{"compound": "Pb2ZrTiO6", "space_group": "Amm2", "system": "(010) surface, 16.1 Å film", "method": "MACE-MPA-0+D3(BJ) (machine-learned potential)", "E_surf [J/m2]": 0.99}
{"compound": "hexagonal HfWN2(11-20) surface", "space_group": "P-6m2", "system": "4.4 Å thick", "method": "MACE-MPA-0 (machine-learned potential)", "E_surf [J/m2]": 1.44}
{"compound": "trigonal PdAgCuIn(11-20) surface", "space_group": "P3m1", "system": "6.1 Å thick", "method": "PET-OMat-S (machine-learned potential)", "E_surf [J/m2]": 0.69}
{"compound": "Al2CO", "space_group": "P-6m2", "system": "(11-20) surface, 5.2 Å film", "method": "MACE-MPA-0+D3(BJ) (machine-learned potential)", "E_surf [J/m2]": 1.67}
{"compound": "orthorhombic VPtNi(0 1 0) surface", "space_group": "Imm2", "system": "9.1 Å thick", "method": "RPBE", "remark": "doubtful: it includes the strain energy of another functional's geometry", "E_surf [J/m2]": 2.70}
{"compound": "marcasite-type FeSe2(1 0 0) surface", "system": "7.1 Å thick", "method": "SCAN", "remark": "doubtful: it includes the strain energy of another functional's geometry", "E_surf [J/m2]": 1.81}
{"compound": "rock-salt ZrN", "space_group": "Fm-3m", "system": "(001) surface, 20.5 Å film", "method": "r2SCAN meta-GGA", "E_surf [J/m2]": 1.54}
{"compound": "orthorhombic Pb3SSe2(0 1 0) surface", "space_group": "Immm", "system": "9.1 Å thick", "method": "r2SCAN meta-GGA", "E_surf [J/m2]": 0.28}
{"compound": "hexagonal GaN(10-10) surface", "system": "11.0 Å thick", "method": "r2SCAN meta-GGA", "remark": "doubtful: it includes the strain energy of another functional's geometry", "E_surf [J/m2]": 1.86}
{"compound": "orthorhombic ordered RuP0.5Sb0.5(0 1 0) surface", "space_group": "Pmn2_1", "system": "19.4 Å thick", "method": "PET-OMAD-S (machine-learned potential)", "E_surf [J/m2]": 1.35}
{"compound": "MoPb2", "space_group": "P6222", "system": "(0001) surface, 7.6 Å film", "method": "r2SCAN meta-GGA", "E_surf [J/m2]": 0.19}
{"compound": "monoclinic ordered AlP0.5As0.5(0 1 0) surface", "space_group": "Cm", "system": "6.0 Å thick", "method": "DFT (PBE)", "E_surf [J/m2]": 0.85}